DD-r2SCAN gives Sc on Zr's site next to interstitial H in monoclinic ZrO2 (P21/c) (in its lowest form at each charge) (remark: the pair may not be bound; not checked against measurements) a (2-/0) CTL above the VBM of 4.70 eV, a pressure coefficient of the (0/-2) charge transition level with respect to the valence band edge of 22 meV/GPa and a pressure derivative of the (0/-2) level depth below the conduction-band minimum of -20 meV/GPa.

r2SCAN+rVV10 + spin-orbit coupling predicts that complex of Cr_Mo and a nearby H adatom in unsupported monolayer 2H-MoSe2 (remark: the same atoms are lower as another defect; such values missed their lab check) has a (0/+) CTL above the VBM of -0.07 eV, a (0/+) CTL below the CBM of 1.53 eV, an ε(+1/0) − E_vac of -5.55 eV, a (-/0) CTL above the VBM of 1.25 eV, a (-/0) CTL below the CBM of 0.21 eV and an ε(0/-1) − E_vac of -4.23 eV.